With optB88-vdW//r2SCAN+rVV10, we obtain for the reaction GaMe3 → GaMe2* + Me* (GaMe3 = trimethylgallium) at a full inhibitor layer of aniline (bound by aniline → C6H6N* + ½ H2; 2.6 per nm²), less one molecule per cell, on clean (110) facet of Mo (1.54 nm² supercell) (remark: not checked against measurements; from a constrained structure, not a true saddle) a ΔE$_{TS}$ (vs. separated reactants) of -1.68 eV.
With optB88-vdW//r2SCAN+rVV10, we obtain for the reaction HfCl4 → HfCl3* + Cl* at a full inhibitor layer of bis(dimethylamino)dimethylsilane (bound by SiMe2(NMe2)2 + H* → SiC4H12N* + C2H7N; 1.7 per nm²), less one molecule per cell, on amorphous HfO$_2$ surface bearing 6.7 OH groups per nm² (1.19 nm² supercell) (remark: not checked against measurements; one patch of a glass that a learned potential made) a ΔE$_{TS}$ (vs. separated reactants) of -1.77 eV, an activation barrier from the adsorbed state of 0.29 eV, an increase in TS energy caused by the inhibitor, relative to the uninhibited surface, each at its best site of 0.24 eV and a reaction energy from the separated reactants to the adsorbed products of -2.11 eV.
With rev-vdW-DF2//r2SCAN+rVV10, we obtain for the reaction [C8H10N]* + Ru(EtCp)2 → EtCp* + [C8H10N]Ru(EtCp)* (Ru(EtCp)2 = bis(ethylcyclopentadienyl)ruthenium) at a full inhibitor layer of N,N-dimethylaniline (bound by PhNMe2 → C8H10N* + ½ H2; 1.9 per nm²) on clean (0001) facet of Ru (1.57 nm² supercell) (remark: not checked against measurements; a structure isn't fully relaxed; from a constrained structure, not a true saddle) a ΔE$_{TS}$ (vs. separated reactants) of 6.00 eV and an activation barrier from the adsorbed state of 6.73 eV.
With r2SCAN+rVV10, we obtain for the reaction MoO2Br* + H2 → MoHOBr(OH)* on β-Si3N4(0001) with 6.0 OH and 6.0 NH per nm², carrying the product of O-H* + MoO2Br2 → O-MoO2Br* + HBr (1.50 nm² supercell) (remark: not checked against measurements; the reference surface relaxed to a lower form; the slab has a lower form) a ΔE$_{TS}$ (vs. separated reactants) of 1.50 eV and a reaction energy from the separated reactants to the adsorbed products of 0.26 eV.
With r2SCAN+rVV10, we obtain for the reaction Si-CH3 + H2 → Si-H + CH4 of one molecule with one Si-CH3 bond in carbon-doped oxide (SiCOH) with one CH3 per Si (amorphous Si$_{22}$C$_{22}$O$_{33}$H$_{66}$ model) (one bond chosen as representative, 1.84 Å long, coordination 3 O + 1 C at the attacked Si and 3 H + 1 Si at the leaving C, angles to the bond at that C 110°, 111°, 113°) (remark: barely checked against measurements; the glass is a bond-switching model; other bonds change too; probably about 0.2 eV too low, to judge by coupled cluster on molecules) a saddle-point energy (isolated molecule + pristine glass taken as zero) of 3.06 eV and a barrier to reaction from the molecule's energetically most favourable state beside the bond of 3.07 eV.
With r2SCAN+rVV10, we obtain for the reaction [C8H11O2Si]* + Mo(CO)6 → [C8H11O2Si]Mo(CO)5* + CO at a full inhibitor layer of trimethoxy(phenyl)silane (bound by SiPh(OMe)3 + H* → SiC8H11O2* + CH4O; 2.1 per nm²) on amorphous SiO2 with 4.1 OH per nm² (1.45 nm² cell) (remark: not checked against measurements; one patch of a glass that a learned potential made; the slab has a lower form) a ΔE$_{TS}$ (vs. separated reactants) of 0.63 eV, an activation barrier from the adsorbed state of 1.26 eV, a reaction energy from the separated reactants to the adsorbed products of 0.15 eV and a reaction energy from the separated reactants to the separated products of 0.40 eV.
Calculations on the reaction [C6H6N]* + MoCp2H2 → H* + [C6H6N]MoH(C5H5)2 (MoCp2H2 = bis(cyclopentadienyl)dihydridomolybdenum) at a full inhibitor layer of aniline (bound by aniline → C6H6N* + ½ H2; 4.5 per nm²) on bare TiN(100) slab (1.78 nm² supercell) with optB88-vdW//r2SCAN+rVV10 (remark: not checked against measurements; from a constrained structure, not a true saddle; its electronic state is in doubt) yield a ΔE$_{TS}$ (vs. separated reactants) of 4.46 eV and an activation barrier from the adsorbed state of 5.11 eV.
Calculations on the reaction O-[C3H9Si]* + MoCp2H2 → O-MoH(C5H5)2* + [C3H9Si]H (MoCp2H2 = bis(cyclopentadienyl)dihydridomolybdenum) at a full inhibitor layer of (dimethylamino)trimethylsilane (bound by SiMe3(NMe2) + H* → SiC3H9* + C2H7N; 2.7 per nm²), less one molecule per cell, on amorphous Al$_2$O$_3$ surface bearing 7.2 OH groups per nm² (1.11 nm² supercell) with r2SCAN+rVV10 (remark: not checked against measurements; from a constrained structure, not a true saddle; one patch of a glass that a learned potential made; the slab has a lower form) yield a ΔE$_{TS}$ (vs. separated reactants) of 2.54 eV and an activation barrier from the adsorbed state of 3.43 eV.
With HSE06-D3(BJ)//r2SCAN+rVV10, we obtain for the reaction GeH4(g) → GeH3* + H* (dissociative adsorption) at two neighbouring rebonded atoms at a step's foot (bare Si and bare Si) on adsorbate-free Si(001)-2×1 with SB steps in the rebonded configuration (4.73 nm² surface cell) (remark: r2SCAN+rVV10 missed its lab check on barriers; the steps were kept buckled, though a level form with spins is lower in some methods) a relative energy of the transition state (zero = separated reactants) of -0.38 eV.
With PBE0-D3(BJ) on r2SCAN+rVV10 geometries, we obtain for the reaction Hf-N + H2O → Hf-OH + H-N of one molecule with one Hf-N bond in amorphous Hf2Si2O5N2 (lowest found in a search over such bonds) (remark: barely checked against measurements; a learned potential made the glass; probably about 0.2 eV too low, to judge by coupled cluster on molecules; the search is unsure in glasses with a metal; the attacked bond doesn't fully break) a saddle-point energy (isolated molecule + pristine glass taken as zero) of -0.57 eV.
Calculations on the reaction HfCl4 → HfCl3* + Cl* at a full inhibitor layer of aniline (bound by aniline → C6H6N* + ½ H2; 4.3 per nm²), less one molecule per cell, on bare NiAl(110) slab (0.92 nm² supercell) with optB88-vdW//r2SCAN+rVV10 (remark: not checked against measurements; the top may be a constrained point on the way into the layer) yield a ΔE$_{TS}$ (vs. separated reactants) of -0.06 eV and an increase in TS energy caused by the inhibitor, relative to the uninhibited surface, each at its best site of 0.93 eV.
With PBE0-D3(BJ) on r2SCAN+rVV10 geometries, we obtain for the reaction Si-H + H2 → Si-H + H2 of one molecule with one Si-H bond in a-SiCN:H with 39 at.% H (modeled as Si$_{36}$N$_{22}$C$_{28}$H$_{54}$) (at a representative 1.49 Å Si–H bond, with the attacked Si coordinated by 1 H, 1 N and 2 C, and the leaving H by 1 Si) (remark: barely checked against measurements; the glass is a bond-switching model; other bonds change too; probably about 0.2 eV too low, to judge by coupled cluster on molecules) a saddle-point energy (isolated molecule + pristine glass taken as zero) of 2.44 eV and a barrier to reaction from the molecule's energetically most favourable state beside the bond of 2.47 eV.
Calculations on the reaction O-H* + MoO2Cl2 → O-MoO2Cl* + HCl on m-ZrO$_2$(-111) hydroxylated with 4.5 bridging OH nm⁻² (1.33 nm² supercell) with HSE06-D3(BJ)//r2SCAN+rVV10 (remark: r2SCAN+rVV10 missed its lab check on barriers; a higher saddle may lie on the way; the saddle covers only part of the step) yield a ΔE$_{TS}$ (vs. separated reactants) of -2.33 eV.
With rev-vdW-DF2 on r2SCAN+rVV10 geometries, we obtain for the reaction P-O + H2 → P-H + H-O of one molecule with one P-O bond in BPSG with an atomic ratio B:P:Si = 3:2:14 (modeled as Si$_{28}$B$_6$P$_4$O$_{75}$) (3 typical bonds, averaged) (remark: barely checked against measurements; the glass is a bond-switching model; probably about 0.2 eV too low, to judge by coupled cluster on molecules; the H passes by way of another atom; at some sites a higher saddle may lie on the way) a saddle-point energy (isolated molecule + pristine glass taken as zero) of 2.14 eV and a barrier to reaction from the molecule's energetically most favourable state beside the bond of 2.09 eV.
With optB88-vdW//r2SCAN+rVV10, we obtain for the reaction Ru(EtCp)2 → C14H17Ru* + H* (by C-H scission; Ru(EtCp)2 = bis(ethylcyclopentadienyl)ruthenium) at a full inhibitor layer of 1,3-dimethylimidazol-2-ylidene (bound by IMe → C5H7N2* + ½ H2; 3.4 per nm²), less one molecule per cell, on clean (111) facet of Cu (1.48 nm² supercell) (remark: not checked against measurements; an unconfirmed saddle) a ΔE$_{TS}$ (vs. separated reactants) of 0.90 eV, an activation barrier from the adsorbed state of 1.92 eV and an increase in TS energy caused by the inhibitor, relative to the uninhibited surface, each at its best site of 0.72 eV.
Calculations on the reaction O-H* + Hf(NMe2)4 → O-Hf(NMe2)3* + HNMe2 (Hf(NMe2)4 = tetrakis(dimethylamido)hafnium) at a full inhibitor layer of acetylacetone (enol) (bound by Hacac + OH* → C5H7O2* + H2O; 3.1 per nm²), less one molecule per cell, on amorphous Ta2O5 with 4.7 OH per nm² (1.27 nm² cell) with ωB97M-V//r2SCAN+rVV10 (remark: not checked against measurements; one patch of a glass that a learned potential made; other bonds change too; the slab has a lower form) yield a ΔE$_{TS}$ (vs. separated reactants) of -2.37 eV, a reaction energy from the separated reactants to the adsorbed products of -2.93 eV and a reaction energy from the separated reactants to the separated products of -2.07 eV.
With rev-vdW-DF2//r2SCAN+rVV10, we obtain for the reaction Zr(NMe2)4 → C8H23N4Zr* + H* (by C-H scission; Zr(NMe2)4 = tetrakis(dimethylamido)zirconium) at a full inhibitor layer of butanethiol (bound by BuSH → C4H9* + S* + ½ H2; 2.7 per nm²) on clean (110) facet of W (1.48 nm² supercell) (remark: not checked against measurements) a ΔE$_{TS}$ (vs. separated reactants) of 0.02 eV, an activation barrier from the adsorbed state of 0.54 eV, an increase in TS energy caused by the inhibitor, relative to the uninhibited surface, each at its best site of 3.23 eV and a reaction energy from the separated reactants to the adsorbed products of -0.38 eV.
With r2SCAN+rVV10, we obtain for the reaction Si-O + H2O → Si-OH + H-O of one molecule with one Si-O bond in porous organosilicate glass (SiCOH) with a CH3:Si ratio of 2:3 (Si$_{27}$C$_{18}$O$_{45}$H$_{54}$ model) (at one 1.63 Å bond selected for a low product energy, attacked Si coordinated by 3 O and 1 C, leaving O by 2 Si, Si–O–Si angle 160°) (remark: barely checked against measurements; the glass is a bond-switching model; probably about 0.2 eV too low, to judge by coupled cluster on molecules) a saddle-point energy (isolated molecule + pristine glass taken as zero) of 1.40 eV and a barrier to reaction from the molecule's energetically most favourable state beside the bond of 1.68 eV.
Calculations on the reaction Si-C + HBr → Si-Br + H-C of one molecule with one Si-C bond in SiBCN (amorphous, 8 at% H, model formula Si$_{28}$B$_{24}$N$_{54}$C$_8$H$_{10}$) (at one 1.93 Å Si–C linkage selected for a low-energy saddle point, target Si bonded to 3 N and 1 C, leaving C to 2 B and 2 Si, with Si–C–X angles of 95°, 112° and 129°) with rev-vdW-DF2 on r2SCAN+rVV10 geometries (remark: barely checked against measurements; the glass is a bond-switching model; this glass's gap and easiest reactions may be those of defects; probably about 0.2 eV too low, to judge by coupled cluster on molecules) yield a saddle-point energy (isolated molecule + pristine glass taken as zero) of 1.13 eV and a barrier to reaction from the molecule's energetically most favourable state beside the bond of 1.68 eV.
With rev-vdW-DF2//r2SCAN+rVV10, we obtain for the reaction SiMe2(NMe2)2 → SiMe2(NMe2)* + NMe2* (SiMe2(NMe2)2 = bis(dimethylamino)dimethylsilane) on native-oxide model for ruthenium consisting of a disordered RuO$_2$ layer on Ru(0001) with 3.8 OH per square nanometre (1.57 nm² supercell) (remark: r2SCAN+rVV10 missed its lab check on barriers; its electronic state is in doubt; one patch of a glass that a learned potential made) a ΔE$_{TS}$ (vs. separated reactants) of -0.11 eV.